First-principles data

We ran LAK + Boltzmann transport with a constant mean free path on Al2 Ca1 Si2 (P$\bar{3}$m1) (r2SCAN lattice parameters and atomic positions) (remark: the same calculation in r2SCAN missed its lab check; its Fermi surface is small, so slight doping could change this greatly; a component's sign depends on the scattering that is assumed; may not be converged; so anisotropic that a polycrystal's value can lie far from the mean) and found that its ordinary Hall coefficient R$_{0}$ at 295 K in a weak field parallel to a (negative for electron-like carriers) is -60.2 ×10⁻¹⁰ m³/C, its ordinary Hall resistivity per unit field ρ$_{H}$/B at 295 K for weak B along c (negative for electron-like conduction) is -73.4 ×10⁻¹⁰ m³/C and its ordinary Hall coefficient R$_{0}$ in the weak-field limit at 295 K, averaged over directions (negative for electron-like carriers) is -64.6 ×10⁻¹⁰ m³/C.
When a substitutional fluorine impurity at the nitrogen site (FN) in wurtzite GaN (net charge +1, electron spin 1/2, roughly Cs local symmetry) is calculated with r2SCAN on HSE06 geometries (remark: this charge is never the stable one), the total net spin on fluorine atoms is 0.13 electrons, the total net spin on gallium atoms is 0.50 electrons and the total net spin on nitrogen atoms is 0.37 electrons.
We ran ωB97M-V//ωB97X-D3(BJ) on SbHBr$_{2}$⁻(g) → SbBr$_{2}$(g) + H⁻(g) (remark: not checked against measurements) and found that its E$_{diss}$ at 0 K is 3.77 eV.
We ran optB88-vdW//rev-vdW-DF2 on the bond-breaking step SiH(CH$_{3}$)$_{3}$* → Si(CH$_{3}$)$_{3}$* + H* on fluorine-precovered iridium (111), 11.6 F nm⁻² (1.03 nm² of surface per periodic cell) (remark: the same calculation in rev-vdW-DF2 missed its lab check on clean surfaces' barriers; an adsorbed state may be short-lived) and found that its activation barrier relative to the adsorbed reactant is 0.41 eV.
We ran DFT (r2SCAN) on H_O in a-InZnO (In:Zn = 1:2) (charge +1, H coordinated by Zn at 1.68 Å and In at 1.96 Å, nearest-neighbour O of H at 2.87 Å) (remark: a learned potential made the glass; this method's wavenumbers just missed their lab check) and found that its highest hydrogen mode frequency, harmonic is 1348 cm^-1 and its H Bader charge is -0.46 e.
When the complex formed by a substitutional magnesium impurity at the silicon site and interstitial hydrogen (Mg$_{Si}$–H$_{i}$) in alpha-quartz SiO$_{2}$ (P3$_{2}$21) (N↑ − N↓ equivalent to 1 μB at q = -2 and 0 μB at q = -3) is calculated with HISS (remark: one charge is never the lowest (negative U); the pair isn't bound at some charges; an unsure charge correction; one vibration describes it poorly; such values missed their lab check), the S$_{HR}$ in charge state -2, from the geometry of charge state -3 is 95, the accepting-mode phonon energy ħΩ for charge state -2, along the -2/-3 configuration coordinate is 34 meV, the S$_{HR}$ in charge state -3, from the geometry of charge state -2 is 49, the accepting-mode phonon energy ħΩ for charge state -3, along the -2/-3 configuration coordinate is 65 meV and the full width at half maximum of the emission band at 0 K for hole capture at charge -3 is 0.64 eV.
We ran hybrid DFT (HSE06) on interstitial nitrogen (N$_{i}$) in β-Ga$_{2}$O$_{3}$ (overall spin moment 0 μB when the defect charge is +3, 1 μB when it is +2, metastable arrangement when it is +3) (remark: the same atoms are lower as another defect; from an extrapolated curve; such barriers missed their lab check, and real ones can be far lower) and found that its ΔE$_{b}$ for electron capture, q = +3 (classical, from potential energy curves along the configuration coordinate) is 0.26 eV.
When a freestanding (011)-oriented HfO$_{2}$ thin film 4 cation layers thick, cut from the ferroelectric orthorhombic Pca2_1 phase (uncapped clean surfaces, c-axis polar) is calculated with one-shot HSE06 on r2SCAN+rVV10 orbitals and geometries (remark: not checked against measurements; it may have no barrier to the lower form; only metastable; the k-mesh can miss a band edge), the electron affinity χ of the positively poled surface, referenced to the bulk conduction band minimum is 0.78 eV and the EA (bulk band edge, negative polar face) is 1.46 eV.
When Cd substituting for B at the (111) coherent twin boundary in As1 B1 (F$\bar{4}$3m) (twinned by rotation, not reflection, net charge -1) is calculated with HSE06 on r2SCAN geometries (VASP) (remark: not checked against measurements; uncertain by about 0.005 eV from the potential step across the fault), the dopant segregation energy at the site closest to the fault plane, taken from the side of the polar fault with the lower dopant energy, negative values meaning segregation is favored is -0.149 eV.
When F⁻-assisted hydrolysis of the Si–O bond in SiF$_{3}$-OSiH$_{3}$ (SiO$_{2}$ cluster model) in aqueous solution (3 extra explicit H2O, [etchant] = 1 M, associative alternative to the lowest pathway found) is calculated with PBE0-D3(BJ)/SMD//B3LYP-D4 (remark: this method missed its lab check; rough, as a constrained structure stands in for a saddle), the largest free energy barrier at 25 °C measured from the reactants or any preceding minimum is 57.6 kJ/mol.
When the reaction SiMe3(NMe2) → SiMe3* + NMe2* (dissociative adsorption) on m-WO$_{3}$(001) (clean) (cell cross-section 1.08 nm² parallel to the surface) is calculated with HSE06-D3(BJ)//r2SCAN+rVV10 (remark: r2SCAN+rVV10 missed its lab check on barriers; a structure isn't fully relaxed; the path was followed in a higher electronic state), the reverse barrier height E$_{b}$,rev is 1.60 eV.
When Mg substituted at the W position in non-crystalline W$_{2}$C (averaged over sites) is calculated with RPBE on r2SCAN geometries (remark: not checked against measurements; a learned potential made the glass), the energy of substitution with Mg and W chemical potentials taken from the bulk elements is 0.29 eV.